Cs<sub>2</sub>As<sub>3</sub> (space group Fmmm) by diffusion Monte Carlo on cohesion (with LDA's fixed nodes) => DMC cohesive energy 2.57 eV/atom
NH<sub>4</sub>Br phase IV by diffusion Monte Carlo on cohesion (with LDA's fixed nodes) => DMC cohesive energy 3.22 eV/atom
SeI2O6 (space group C2/c) by diffusion Monte Carlo on cohesion (with LDA's fixed nodes) => DMC cohesive energy 2.63 eV/atom
BaSe<sub>3</sub> (space group P-42<sub>1</sub>m) by diffusion Monte Carlo on cohesion (with LDA's fixed nodes) => DMC cohesive energy 3.64 eV/atom
RbSb (space group P2<sub>1</sub>/c) by diffusion Monte Carlo on cohesion (with LDA's fixed nodes) => DMC cohesive energy 2.26 eV/atom
Ca<sub>4</sub>P<sub>2</sub>O (space group I4/mmm) by diffusion Monte Carlo on cohesion (with LDA's fixed nodes) => DMC cohesive energy 4.25 eV/atom
distorted antiperovskite Ca<sub>3</sub>AsN by diffusion Monte Carlo on cohesion (with LDA's fixed nodes) => DMC cohesive energy 3.89 eV/atom
orthorhombic perovskite YScO<sub>3</sub> by diffusion Monte Carlo on cohesion (with LDA's fixed nodes) => DMC cohesive energy 7.12 eV/atom
MgBe<sub>2</sub>P<sub>2</sub> (space group P-3m1) by diffusion Monte Carlo on cohesion (with LDA's fixed nodes) => DMC cohesive energy 3.53 eV/atom
cubic Na3Sb (space group Fm-3m) by diffusion Monte Carlo on cohesion (with LDA's fixed nodes) => DMC cohesive energy 2.03 eV/atom
Be11B2C5 (space group P3m1) by diffusion Monte Carlo on cohesion (with LDA's fixed nodes) => DMC cohesive energy 5.04 eV/atom
hexagonal perovskite Ba<sub>3</sub>MgSb<sub>2</sub>O<sub>9</sub> by diffusion Monte Carlo on cohesion (with LDA's fixed nodes) => DMC cohesive energy 5.07 eV/atom
Y<sub>2</sub>O<sub>3</sub> (space group R-3) by diffusion Monte Carlo on cohesion (with LDA's fixed nodes) => DMC cohesive energy 7.31 eV/atom [measured: Y2O3 (cubic, Ia-3): cohesive energy = 7.2726 eV per atom (0 K)]
ikaite (CaCO<sub>3</sub>·6H<sub>2</sub>O) by diffusion Monte Carlo on cohesion (with LDA's fixed nodes) => DMC cohesive energy 4.06 eV/atom
anti-K2NiF4-type Ca<sub>4</sub>Sb<sub>2</sub>O by diffusion Monte Carlo on cohesion (with LDA's fixed nodes) => DMC cohesive energy 3.99 eV/atom
Be<sub>16</sub>Al<sub>2</sub>Si<sub>2</sub>C<sub>11</sub> (space group P-3m1) by diffusion Monte Carlo on cohesion (with LDA's fixed nodes) => DMC cohesive energy 5.21 eV/atom
BeB<sub>7</sub> (space group Cm) by diffusion Monte Carlo on cohesion (with LDA's fixed nodes) => DMC cohesive energy 5.75 eV/atom
Be<sub>6</sub>As<sub>3</sub>P (space group Ia-3) by diffusion Monte Carlo on cohesion (with LDA's fixed nodes) => DMC cohesive energy 3.37 eV/atom
Si<sub>3</sub>As<sub>4</sub> (space group P-43m) by diffusion Monte Carlo on cohesion (with LDA's fixed nodes) => DMC cohesive energy 3.66 eV/atom
β-ZrNBr by diffusion Monte Carlo on cohesion (with LDA's fixed nodes) => DMC cohesive energy 5.99 eV/atom
CaBe<sub>2</sub>As<sub>2</sub> (space group P-3m1) by diffusion Monte Carlo on cohesion (with LDA's fixed nodes) => DMC cohesive energy 3.59 eV/atom
BaCa2P2 (space group P-3m1) by diffusion Monte Carlo on cohesion (with LDA's fixed nodes) => DMC cohesive energy 3.81 eV/atom
BaSb<sub>2</sub>O<sub>4</sub> (space group C2/c) by diffusion Monte Carlo on cohesion (with LDA's fixed nodes) => DMC cohesive energy 4.54 eV/atom
Na<sub>3</sub>LaI<sub>3</sub>Br<sub>3</sub> (space group R3) by diffusion Monte Carlo on cohesion (with LDA's fixed nodes) => DMC cohesive energy 3.35 eV/atom
BeZr<sub>2</sub>O<sub>2</sub>N<sub>2</sub> (space group P2<sub>1</sub>2<sub>1</sub>2) by diffusion Monte Carlo on cohesion (with LDA's fixed nodes) => DMC cohesive energy 6.80 eV/atom
orthorhombic SiSe<sub>2</sub> by diffusion Monte Carlo on cohesion (with LDA's fixed nodes) => DMC cohesive energy 3.77 eV/atom [measured: SiSe2 (phase not stated): cohesive energy = 3.61 eV per atom (heats of formation)]
CsSiTe<sub>3</sub> (space group Cc) by diffusion Monte Carlo on cohesion (with LDA's fixed nodes) => DMC cohesive energy 3.15 eV/atom
Cs2ZrI6 (space group Fm-3m) by diffusion Monte Carlo on cohesion (with LDA's fixed nodes) => DMC cohesive energy 3.26 eV/atom
CsICl<sub>2</sub> (space group R-3m) by diffusion Monte Carlo on cohesion (with LDA's fixed nodes) => DMC cohesive energy 2.49 eV/atom
LiBaF<sub>3</sub> (space group Pm-3m) by diffusion Monte Carlo on cohesion (with LDA's fixed nodes) => DMC cohesive energy 5.04 eV/atom
zircon-type YAsO4 (space group I41/amd) by diffusion Monte Carlo on cohesion (with LDA's fixed nodes) => DMC cohesive energy 5.80 eV/atom
P<sub>4</sub>S<sub>3</sub> (space group R3m) by diffusion Monte Carlo on cohesion (with LDA's fixed nodes) => DMC cohesive energy 3.28 eV/atom